r2SCAN+rVV10 run on Ba4PoSeI2 (P2/m) finished: DOS(E_F) (with SOC) = 0.48 per eV per atom